- Ba₄FMn₂O₁₀SbSc(1 1 2) slab in No. 109: DFT (r2SCAN) (remark: may be polar) surface energy 1.00 J/m2
- AsB₂Cr₅(0 0 1) slab in No. 140: DFT (r2SCAN) surface energy 1.48 J/m2
- ScAu2In in Fm-3m, (111) surface: DFT (r2SCAN) surface energy 1.07 J/m2
- Ti2NbSn in P42/mmc, (001) surface: DFT (r2SCAN) surface energy 1.82 J/m2
- Fe₄H₂K₂Mn₇O₂₂(0 0 1) slab in No. 12: r2SCAN+U surface energy 0.79 J/m2
- As₂Rb₆S₄Se₃Te(3 1 0) slab in No. 8: DFT (r2SCAN) surface energy 0.21 J/m2
- Ti2MoFe6 in P-62m, (0001) surface: DFT (r2SCAN) surface energy 2.61 J/m2
- InMnTi₂(1 0 0) slab in No. 225: DFT (r2SCAN) surface energy 1.49 J/m2
- HISr(0 0 1) slab in No. 129: DFT (r2SCAN) surface energy 0.04 J/m2
- Be₃FeH₄(1 1 0) slab in No. 215, no spin: DFT (PBEsol) (remark: perhaps lowered by a distortion) surface energy 1.01 J/m2
- Al₂Cr₃Ti(011̄1) slab in No. 164: DFT (r2SCAN) surface energy 1.95 J/m2
- CuNiSi₂V₂(1 0 0) slab in No. 31: DFT (r2SCAN) surface energy 2.40 J/m2